Zr<sub>5</sub>VC<sub>6</sub> in C2/m | SevenNet-0 (machine-learned potential) | heat of formation -0.7 eV/atom
Mg<sub>2</sub>LaAu<sub>2</sub>Ga<sub>2</sub> in R-3m | PET-MAD-S 1.6 (machine-learned potential) | heat of formation -0.7 eV/atom
RbBaTeF in P4/nmm | PET-MAD-S 1.6+D3(BJ) (machine-learned potential) | heat of formation -2.5 eV/atom
Y<sub>3</sub>Au<sub>2</sub>Al<sub>7</sub> in R-3m | HSE06 (remark: doubtful: it includes the strain energy of another functional's geometry) | heat of formation -0.7 eV/atom
HfMo2N2 in Immm | PET-OMAD-S (machine-learned potential) | heat of formation -0.8 eV/atom
V<sub>3</sub>Al in P6<sub>3</sub>/mmc | HSE06 | heat of formation -0.1 eV/atom
CsRb3Gd4Se8 in R-3m | HSE06 | heat of formation -1.9 eV/atom
Sn<sub>2</sub>TeO<sub>5</sub> in P-42<sub>1</sub>c | SevenNet-0 (machine-learned potential) | heat of formation -1.1 eV/atom
Al<sub>4</sub>BN<sub>4</sub>P in R3m | PBEsol | heat of formation -0.8 eV/atom
TiBi in Pm-3m | RPA@r²SCAN | heat of formation 0.0 eV/atom
Cd<sub>3</sub>Mg<sub>3</sub>S<sub>2</sub>Te<sub>4</sub> in P3m1 | PBEsol | heat of formation -0.7 eV/atom
VMoNi<sub>4</sub> in Pmmn | vdW-DF-cx (remark: doubtful: it includes the strain energy of another functional's geometry) | heat of formation -0.2 eV/atom